Simulation summary

Compound & Space group & Functional & DOS at E_F [per eV per atom] \\
\hline
Ba2SbTeSe5 & No. 36 & r2SCAN+rVV10 & 0.11 \\
Ti6FeIn2 intermetallic & No. 38 & r2SCAN & 0.77 \\
samarium rhodium silicide SmRh3Si2 & No. 191 & r2SCAN & 0.24 \\
Ca2Ag15In2 & R-3m & r2SCAN & 0.36 \\
yttrium gold antimonide YAuSb2 & No. 129 & r2SCAN & 0.31 \\
Sr2Pd4CuGe3 & P-4m2 & r2SCAN & 0.47 \\
MnP-type ruthenium monophosphide & - & r2SCAN & 0.20 \\
La2Ag2In intermetallic & No. 127 & r2SCAN & 0.74 \\
HfRhIn & Cmcm & r2SCAN & 0.30 \\
La2Pd3Zn & Fmmm & r2SCAN & 0.66 \\
Sc4Rh2PdZn & R-3m & r2SCAN & 0.55 \\
double hexagonal close-packed cerium & No. 194 & r2SCAN & 1.92 \\
Mg5HfPd6 intermetallic & No. 71 & r2SCAN & 0.42 \\
yttrium aluminum telluride Y6AlTe5 & No. 12 & r2SCAN+rVV10 & 0.43 \\
yttrium tungsten carbide Y3WC3 & No. 63 & r2SCAN & 0.31 \\
LaMg2Ag2In2 & R-3m & r2SCAN & 0.49 \\
ordered Au3In0.5Al1.5 & No. 11 & r2SCAN & 0.27 \\
Ca8RhAg2 intermetallic & No. 12 & r2SCAN & 0.86 \\
LaPtCuGa2 intermetallic & No. 129 & r2SCAN & 0.54 \\
La2Pt2Ga intermetallic & No. 15 & r2SCAN & 0.59 \\
ordered Ba0.75Sr0.25Cu & No. 156 & r2SCAN+rVV10 & 0.52 \\
LaPd6Sn4 intermetallic & No. 187 & r2SCAN & 0.52 \\
rubidium silver iodide RbAgI3 & No. 36 & r2SCAN+rVV10 & 0.11 \\
ScPd4In intermetallic & No. 12 & r2SCAN & 0.35 \\
Pt6InSb & P4/mmm & r2SCAN & 0.35 \\
Ni3Cu13 intermetallic & No. 38 & r2SCAN & 0.45 \\
La6PdAu2N & P21/c & r2SCAN & 0.77 \\
Mg4Pd2Ga5 intermetallic & No. 10 & r2SCAN & 0.32 \\
Rh2Zn2Ga intermetallic & No. 127 & r2SCAN & 0.31 \\
calcium nickel rhodium silicide Ca2Ni3RhSi4 & No. 115 & r2SCAN & 0.38 \\
filled skutterudite Pt4BaGe12 & - & r2SCAN & 0.51 \\
barium gold bismuth antimonide Ba2Au4BiSb3 & No. 115 & r2SCAN+rVV10 & 0.40 \\